{"formula": "Ge3SeSnTe3", "sg": "Pm", "case": "(001) in-plane biaxial strain of -1.5%, no out-of-plane cell relaxation", "xc": "LDA", "strain energy per atom [meV/atom]": 2.998, "⟨σ_∥⟩ (tension positive) [GPa]": -1.228}
{"formula": "AgF2Na", "sg": "P2_1/m", "case": "uniaxially strained by +2% along [100]", "xc": "CHGNet 0.3.0 (machine-learned potential)", "strain energy per atom [meV/atom]": 0.555, "uniaxial stress σ (positive in tension) [GPa]": 0.662}
{"formula": "AlBN2", "sg": "Pmc2_1", "case": "under biaxial strain of +1% in the (001) plane", "xc": "CHGNet 0.3.0 (machine-learned potential)", "strain energy per atom [meV/atom]": 2.047, "⟨σ_∥⟩ (tension positive) [GPa]": 3.736}
{"formula": "CoIr3Sb4Te4", "sg": "R3", "case": "+1.2% biaxial strain in the (0001) plane", "xc": "r2SCAN", "strain energy per atom [meV/atom]": 4.757, "⟨σ_∥⟩ (tension positive) [GPa]": 2.819}
{"formula": "Br3ClRb4", "sg": "Pm-3m", "case": "uniaxially strained by +2.4% along [110]", "xc": "PET-MAD-S 1.6+D3(BJ) (machine-learned potential)", "strain energy per atom [meV/atom]": 1.055, "uniaxial stress σ (positive in tension) [GPa]": 0.360}
{"formula": "S4SnTi", "sg": "P3m1", "case": "(0001) in-plane biaxial strain of -3%, no out-of-plane cell relaxation", "xc": "rVV10", "strain energy per atom [meV/atom]": 21.03, "⟨σ_∥⟩ (tension positive) [GPa]": -5.487}
{"formula": "Sr2AlNbO6 (strontium aluminum niobate)", "sg": "I4/m", "case": "uniaxially strained by +2.4% along [110]", "xc": "PBEsol", "strain energy per atom [meV/atom]": 4.778, "uniaxial stress σ (positive in tension) [GPa]": 5.303}
{"formula": "Al3InP2Sb2", "sg": "R3m", "case": "under biaxial strain of +1.5% in the (0001) plane", "xc": "optB88-vdW", "strain energy per atom [meV/atom]": 4.610, "⟨σ_∥⟩ (tension positive) [GPa]": 1.770}
{"formula": "AlInS3", "sg": "R3c", "case": "uniaxially strained by -4.5% along [0001]", "xc": "PBEsol", "strain energy per atom [meV/atom]": 13.94, "uniaxial stress σ (positive in tension) [GPa]": -5.046}
{"formula": "GaN2Sc", "sg": "Cm", "case": "uniaxially strained by +2% along [010]", "xc": "PBEsol", "strain energy per atom [meV/atom]": 2.766, "uniaxial stress σ (positive in tension) [GPa]": 3.538}
{"formula": "Cs4TlBr5", "sg": "I4", "case": "+1% biaxial strain in the (001) plane, other dimensions held", "xc": "r2SCAN", "strain energy per atom [meV/atom]": 0.946, "⟨σ_∥⟩ (tension positive) [GPa]": 0.317}
{"formula": "AlBeGaSe4", "sg": "I-4", "case": "under biaxial strain of +1.6% in the (001) plane", "xc": "r2SCAN", "strain energy per atom [meV/atom]": 2.841, "⟨σ_∥⟩ (tension positive) [GPa]": 1.233}
{"formula": "InTaO4 (indium tantalate)", "sg": "C2/m", "case": "uniaxially strained by -0.75% along [010]", "xc": "PBEsol", "strain energy per atom [meV/atom]": 0.557, "uniaxial stress σ (positive in tension) [GPa]": -1.650}
{"formula": "Sr3Ti2ZrO9", "sg": "P-3m1", "case": "-1.2% biaxial strain in the (0001) plane", "xc": "PBEsol", "strain energy per atom [meV/atom]": 3.784, "⟨σ_∥⟩ (tension positive) [GPa]": -4.079}
{"formula": "As3BGa2", "sg": "I-4m2", "case": "under biaxial strain of +1.5% in the (001) plane", "xc": "PBEsol+D3(BJ)", "strain energy per atom [meV/atom]": 3.897, "⟨σ_∥⟩ (tension positive) [GPa]": 2.150}
{"formula": "AgCuIn2Se4", "sg": "I-4", "case": "applied [001]–[100] shear of +1.5%", "xc": "PET-OMAD-S (machine-learned potential)", "strain energy per atom [meV/atom]": 0.401, "shear stress component [GPa]": 0.343}
{"formula": "Cr3MoNb2", "sg": "R-3m", "case": "under biaxial strain of +0.5% in the (0001) plane", "xc": "PET-OMat-S (machine-learned potential)", "strain energy per atom [meV/atom]": 0.652, "⟨σ_∥⟩ (tension positive) [GPa]": 1.390}
{"formula": "CaSb4Sr", "sg": "P-1", "case": "under biaxial strain of +1% in the (001) plane", "xc": "r2SCAN+rVV10", "strain energy per atom [meV/atom]": 1.558, "⟨σ_∥⟩ (tension positive) [GPa]": 0.776}
{"formula": "Ca2SSe2Sr", "sg": "Immm", "case": "(001) in-plane biaxial strain of -3.6%, no out-of-plane cell relaxation", "xc": "PET-MAD-S 1.6 (machine-learned potential)", "strain energy per atom [meV/atom]": 28.48, "⟨σ_∥⟩ (tension positive) [GPa]": -5.130}
{"formula": "ZrTiSnS6", "sg": "P3m1", "case": "+2% uniaxial strain along [11-20], other dimensions held", "xc": "rVV10", "strain energy per atom [meV/atom]": 3.405, "uniaxial stress σ (positive in tension) [GPa]": 2.406}
{"formula": "rocksaline MgMoN2", "case": "uniaxially strained by +1% along [0001]", "xc": "vdW-DF-C09", "strain energy per atom [meV/atom]": 1.495, "uniaxial stress σ (positive in tension) [GPa]": 4.931}
{"formula": "Cd2Hg3STe4", "sg": "Cm", "case": "uniaxial strain ∥ [010]: -2.4%, transverse dimensions constant", "xc": "LDA", "strain energy per atom [meV/atom]": 4.318, "uniaxial stress σ (positive in tension) [GPa]": -1.842}
{"formula": "BaSi2", "sg": "P6/mmm", "case": "-3% biaxial strain in the (11-20) plane", "xc": "M06-SX", "remark": "doubtful", "strain energy per atom [meV/atom]": 13.24}
{"formula": "C3Si5", "sg": "I-42m", "case": "uniaxially strained by -1.5% along [001]", "xc": "non-SCC DFTB (tight binding)", "strain energy per atom [meV/atom]": 1.706, "uniaxial stress σ (positive in tension) [GPa]": -2.572}